First-principles data

Compound, Case, Method, Remark, Result
"TiN(111) covered by 2/3 ML O + 1/3 ML OH, both on the N sites that continue the bulk lattice", "O atom (in O2; bonded to O, and to Ti of the surface; one of 2 alike) of reacted O3 (split into O (on Ti) and O2 (on Ti)), coverage 1.08 × 10¹⁴ cm⁻²", r²SCAN+rVV10, an idealized termination; other products may be lower, bond length O-O 1.45 Å; bond length O-Ti (to the surface) 1.84 Å; height above the adsorbate-free surface's top heavy atom 2.5 Å
glassy phosphosilicate network of composition Si32P4O74 with 0.125 P atoms per Si, "one Xe atom, at the TS, bottleneck of one cell, ring = 8 Si + 8 O, d(bottleneck center–nearest atom) = 1.81 Å in the unperturbed host, guest–host d_min = 2.74 Å for Xe···O", r²SCAN+rVV10, the glass is a bond-switching model, Bader charge of Xe 0.06 e; largest displacement of an atom of the glass 1.12 Å; strain energy of the glass 1.65 eV
β-Si3N4(0001) slab terminated by 6.0 NH2 and 6.0 NH per square nanometer of surface, "F atom (in F5W; bonded to W; F-W 1.92 Å) of the adsorbed product of the step N-H* + WF6 → N-WF5* + HF, coverage 0.67 × 10¹⁴ cm⁻²", HSE06 ΔSCF on r²SCAN+rVV10 geometries, "its lab check passed, but had no case like this; the product may have lower forms; less sure, as electrons probably drifted into a level that the hole pulls down", "core-level F 1s binding energy (from the vacuum level of the adsorbate-free surface, calibrated to one measured line) 687.21 eV"
gas-phase dissociative electron attachment e⁻ + InCl(OiPr) → InCl + OiPr⁻, -, PBE0-D3(BJ)//ωB97X-D3(BJ), not checked against measurements, thermochemical threshold energy at 0 K -0.53 eV